| Crystal | Space group | System | Method | Result |
|---|---|---|---|---|
| hafnium zirconium tin nitride (Hf4ZrSnN8) | No. 38 | -2.4% uniaxial strain along [010] | SevenNet-l3i5 (machine-learned potential) | energy relative to the unstrained cell 9.962 meV/atom; uniaxial stress, positive in tension -11.05 GPa |
| Pb6STe5 | C2/m | +1% biaxial strain in the (010) plane | GFN1-xTB (tight binding) | energy relative to the unstrained cell 2.947 meV/atom; mean in-plane stress, positive in tension 1.617 GPa |
| high quartz (SiO2) | - | -0.8% uniaxial strain along [0001] | PBEsol | energy relative to the unstrained cell 0.270 meV/atom; uniaxial stress, positive in tension -0.778 GPa |
| Ga4TeSe3 | No. 186 | +1.5% uniaxial strain along [1-100], other dimensions held | rev-vdW-DF2 | energy relative to the unstrained cell 1.163 meV/atom; uniaxial stress, positive in tension 1.167 GPa |